First-principles data

La substituting for Al at the 180° domain wall on (21-30) in wurtzite AlN, IDB*-type boundary kinked every 2½ cells, advancing by displacement of its kinks, defect in the 0 charge state, 82 Å² of wall per defect by r2SCAN+rVV10 -> min. La bond length (most stable DW site) 2.27 Å, q_Bader(La) at the most stable domain-wall site 1.80 e, distance from La to its nearest bonded neighbour in the preferred domain 2.27 Å, Bader charge on La in the energetically favored domain 1.80 e
La on the Hf sublattice paired with a missing O atom at the 180° ferroelectric domain wall on (010) in polar orthorhombic (Pca2₁) Hf0.5Zr0.5O2, tetragonal distortion pattern retained, polar layers in registry, alternating cation planes along [001], q = +1, defect pair at fractional coordinates (0, 0, 0) and (-0.25, -0.25, -0.25) of the nonpolar parent, 3-coordinate O site, 53 Å² of wall per pair by r2SCAN+rVV10 (remark: the defect changes its form as the wall passes) -> distance from La to its nearest bonded neighbour in the preferred domain 2.21 Å, Bader charge on La in the energetically favored domain 2.11 e